Calculated properties

rhombohedral Ge6SnTe8 (R-3) was studied in HSEsol, where its computed min. direct gap equals 0.445 eV.
rhombohedral LiSnBr3 (R3c) was studied in GW (G0W0@r2SCAN), where its computed min. direct gap equals 4.208 eV.
Within HSE06, the (001) surface of BaIrP (Cmce) (3.8 Å film) is found to have a computed min. direct gap of 1.145 eV.
The (101) surface of LaAgF4 (P4/mmm) (9.9 Å film) was studied in PBEsol, where its computed min. direct gap equals 2.743 eV.
Within HISS, the (11-20) surface of Sn2GeSe3 (P3m1) (6.2 Å film) is found to have a computed min. direct gap of 1.490 eV.
orthorhombic ordered Mg0.4Cd0.6S (Imm2) was studied in LDA, where its computed min. direct gap equals 1.480 eV.
A (100) slab of orthorhombic Ga2STe2 (Imm2) (film thickness 6.2 Å) was studied in HSE06, where its computed min. direct gap equals 2.268 eV.
rhombohedral RbTlI2 (R3m) was studied in vdW-DF-cx, where its computed min. direct gap equals 2.925 eV.
The (010) surface of CaLaAgTe3 (P21/m) (10.8 Å film) was studied in HISS+SOC, where its computed min. direct gap equals 1.447 eV.
Within vdW-DF-cx, the (11-20) surface of BaAlSnH (P3m1) (11.4 Å film) is found to have a computed min. direct gap of 0.657 eV.
Within HSE06, a (11-20) slab of rhombohedral Ga3AlAs3Sb (R3m) (film thickness 4.1 Å) is found to have a computed min. direct gap of 2.299 eV.
Within HISS, a (100) slab of triclinic Pb2Sn2S3Te (P-1) (film thickness 20.7 Å) (remark: doubtful: the cells may differ in a second way, such as a distortion that only some of them made, so their differences needn't come from the stated change) is found to have a computed min. direct gap of 0.663 eV.
Within WC, a (11-20) slab of trigonal MgPb2S2Se (P3m1) (film thickness 4.1 Å) is found to have a computed min. direct gap of 2.444 eV.
Within HSE06, a (010) slab of monoclinic Rb2CaZn2S4 (C2/m) (film thickness 4.0 Å) is found to have a computed min. direct gap of 3.496 eV.
A (100) slab of orthorhombic Rb2PdSSe (Cmc21) (film thickness 7.4 Å) was studied in r2SCAN, where its computed min. direct gap equals 0.846 eV.
A (11-20) slab of rhombohedral Ga3AlP3Sb (R3m) (film thickness 6.0 Å) was studied in sX-LDA, where its computed min. direct gap equals 0.530 eV.
Within HISS, chalcopyrite CuBSe2 (I-42d) is found to have a computed min. direct gap of 2.771 eV.
The (010) surface of Ga2AlB2P5 (Cm) (5.3 Å film) was studied in HISS, where its computed min. direct gap equals 1.046 eV.
Within PBEsol, monoclinic CsAlTe2 (C2/c) is found to have a computed min. direct gap of 2.275 eV.
A (010) slab of monoclinic Pb4SnSe2Te3 (C2/m) (film thickness 8.9 Å) was studied in PBEsol, where its computed min. direct gap equals 0.793 eV.
Within r2SCAN, a (101) slab of tetragonal ordered Ge0.2Si0.8 (I41/amd) (11.5 Å layer with hydrogen surface passivation) is found to have a computed min. direct gap of 1.178 eV.
Within HSE06, a (001) slab of monoclinic Ca2LaSbO6 (P21/c) (film thickness 16.5 Å) (remark: doubtful: the cells may differ in a second way, such as a distortion that only some of them made, so their differences needn't come from the stated change) is found to have a computed min. direct gap of 4.401 eV.
Within HSEsol, the (100) surface of MgZn4S4Se (Imm2) (7.7 Å film) is found to have a computed min. direct gap of 3.318 eV.
Within HSE06, trigonal BeCdZnTe3 (P3m1) is found to have a computed min. direct gap of 2.064 eV.
monoclinic InAl4As3Sb2 (C2) was studied in HSE06, where its computed min. direct gap equals 1.961 eV.
Within HSE06, a (100) slab of tetragonal K2CdSnS4 (I-42m) (film thickness 15.4 Å) is found to have a computed min. direct gap of 3.364 eV.
A (010) slab of orthorhombic SrCaZnAs2 (Cmc21) (film thickness 8.2 Å) was studied in r2SCAN+D4, where its computed min. direct gap equals 0.734 eV.
A two-dimensional (2D) nanosheet of monoclinic CaSb2O4 (C2/m) (number of layers: 2) was studied in HSE06+D3(BJ), where its computed min. direct gap equals 4.085 eV and its m_h* (harmonic average over directions) equals 1.190 m₀.
A (010) slab of orthorhombic Ga2AlPAs2 (Imm2) (film thickness 4.0 Å) was studied in vdW-DF2, where its computed min. direct gap equals 1.749 eV.
Within HSE06, Zn2TaN3 (Cmc21) is found to have a computed min. direct gap of 3.675 eV.
A two-dimensional (2D) nanosheet of monoclinic ZrPt4S5Se5 (Cm) (number of layers: 2) was studied in SCAN+rVV10, where its computed min. direct gap equals 1.061 eV.
A (11-20) slab of rhombohedral ordered InP0.25Sb0.75 (R3m) (film thickness 11.2 Å) was studied in rev-vdW-DF2, where its computed min. direct gap equals 0.515 eV.